DFT results

Compound; System; Method; Remark; Result
bare Mo(110) slab; "tricarbonyl(trimethylenemethane)ruthenium adsorbed on a full inhibitor layer of ethanol (bound by EtOH → C2H5O* + ½ H2; 5.9 per nm²), less one molecule per cell,, 1.54 nm² surface unit cell"; transition-state theory on r²SCAN+rVV10; "not checked against measurements; it binds more strongly between the inhibitors; the reference layer relaxed to a lower form; with estimated vibrations"; 150 °C rate constant for desorption as the intact molecule, as log10(k/s⁻¹) 12.8
bare Cu(111) slab; "HfCl4 adsorbed on a full inhibitor layer of butanoic acid (bound by nPrCOOH → C4H7O2* + ½ H2; 6.1 per nm²), 1.48 nm² surface unit cell"; transition-state theory on optB88-vdW//r²SCAN+rVV10; "not checked against measurements; with estimated vibrations"; "150 °C rate constant for desorption as the intact molecule, as log10(k/s⁻¹) 11.8; 250 °C rate constant for desorption as the intact molecule, as log10(k/s⁻¹) 12.7"